Q: What does r2SCAN give for the (0001) face of Br6 Cs2 Ta1 (space group P3̄m1) (12.5-Å-thick slab)?
A: The average distance from each atom to its closest neighbor is 2.833 Å, the z_max − z_min of the slab's atomic positions is 9.341 Å and the minimum atomic pair distance r_min is 2.565 Å.

Q: What does HSE06 give for a Pb_Cu center in Cr1 Cu2 Ga1 O4 (space group C2/m) (site fraction 1/8)?
A: The calculated energy gap between occupied and unoccupied states is 0.000 eV.

Task: estimate the BEEF-vdW result for a film, in (110) orientation, of F6 K2 Na1 Zn1 (~9 Å thick, outermost F replaced by Cl).
Answer: vacuum work function 6.32 eV

Q: What does mBEEF give for Hf substituting for Sb (6-fold site) in Sb4Te3 (space group R-3m) (1 in 16) (remark: doubtful: it includes the strain energy of another functional's geometry)?
A: The substitution energy is -1.37 eV.